DFT results

Formula  Space group  Method  ΔH_f [eV per atom]  measured
Ba4FeIr2O10  Cmc21  r2SCAN+U  -2.18  -
BaPaZnP3  P21/m  r2SCAN+rVV10  -1.09  -
Co6(P3O10)(P2O7)2  P21/m  r2SCAN+U  -2.12  -
NaAg2CeCl6  P21/c  r2SCAN+U  -1.71  -
CaNiGe2  Immm  DFT-r2SCAN  -0.53  -
Zr3NiGe3  C2/m  DFT-r2SCAN  -0.86  -
CaLa5Te8  I-4  r2SCAN+rVV10  -1.87  -
HfTiRh  P4/mmm  DFT-r2SCAN  -0.62  -
Zr3Ti2Bi3  P63/mcm  DFT-r2SCAN  -0.32  -
Y3Pd4Sn4  Immm  DFT-r2SCAN  -0.87  -
Zr2Se2BrCl  Pmm2  r2SCAN+rVV10  -1.71  -
Li2BaMg(PO4)2  P-3  DFT-r2SCAN  -2.85  -
CdMn3Cl8  R-3m  r2SCAN+U+rVV10  -1.56  -
BaIr4In6  I-42m  DFT-r2SCAN  -0.31  -
Ni2PdPt6  C2/m  DFT-r2SCAN  -0.10  -
Ca2YPaSb4  P2/m  r2SCAN+rVV10  -1.11  -
SrZn7Al5  Imm2  DFT-r2SCAN  -0.09  -
K2LiZnBr5  Cmc21  r2SCAN+rVV10  -1.61  -
KPSe2S  Immm  r2SCAN+rVV10  -0.66  -
Sc3Cu3Bi4  I-43d  DFT-r2SCAN  -0.38  -
Na4TcO5  P-1  DFT-r2SCAN  -1.77  -
Fe5Sn  P-3m1  DFT-r2SCAN  0.05  -
Sr3Zn2Al2  Pbcm  DFT-r2SCAN  -0.21  -
SrLa2Fe6Si6  I4/mmm  DFT-r2SCAN  -0.40  -
Rb2Pu3O8(SeO3)2  P-1  DFT-r2SCAN  -2.19  -
K3Mg2NpS6  C2/m  DFT-r2SCAN  -1.60  -
monoclinic potassium hexabromotellurate  P21/c  r2SCAN+rVV10  -1.16  -
Sr2EuAsCl3  P4/mmm  r2SCAN+rVV10  -2.36  -
TiFe2Pt3  Pmmm  DFT-r2SCAN  -0.60  -
Sr4CuSn8  Pmm2  DFT-r2SCAN  -0.45  -
cadmium sulfide (CdS)  R3m  r2SCAN+rVV10  -0.79  CdS (P63mc): formation enthalpy = -0.774 eV/atom
Ta2Co3Zn2  R-3m  DFT-r2SCAN  -0.08  -